{"formula": "ordered CdSe0.75Te0.25", "sg": "Amm2", "case": "V_Cd (q = 0) center (next to 4 Se), 32-atom cell", "xc": "DD-r2SCANH", "remark": "doubtful", "total magnetization of the cell [Bohr magnetons]": 0.000}
{"formula": "TiTaW", "sg": "P3m1", "case": "(11-20) surface plane, 6.8 Å film", "xc": "PBEsol", "mean density of states in a window of roughly ±0.2 eV centred on EF [states/eV per atom]": 1.251}
{"formula": "Li10CuAgO8", "sg": "C2/m", "xc": "HSE06", "photon energy at which the absorption coefficient reaches 10 μm⁻¹ [eV]": 3.293, "reflectivity at 589 nm [%]": 11.52, "n at 589 nm": 2.027, "k (589 nm)": 0.000, "n at 193 nm": 1.309, "k (193 nm)": 0.572}
{"formula": "Y3Au2Ge4", "sg": "C2/m", "case": "(010) surface plane, 4.4 Å film", "xc": "LDA", "vacuum work function [eV]": 4.19}
{"formula": "BiMnO3", "sg": "Pnma", "case": "(100) surface plane, 8.4 Å film", "xc": "HSE06", "net magnetic moment μ [Bohr magnetons per atom]": 0.80}
{"formula": "AuAsO3", "sg": "C2/m", "xc": "HISS+SOC", "calculated bandgap [eV]": 0.83}
{"formula": "Au2AgSn", "sg": "P4/mmm", "case": "Cd_Ag center, 1 in 8", "xc": "AM05", "remark": "doubtful: it includes the strain energy of another functional's geometry", "energy of substitution [eV]": -0.11}
{"formula": "CoNi2Ga", "sg": "P4/mmm", "xc": "SCAN+rVV10", "mean density of states in a window of roughly ±0.4 eV centred on EF [states/eV per atom]": 0.550, "near-EF spin polarization [%]": -44.03, "highest spin moment of any atom [Bohr magnetons]": 1.724}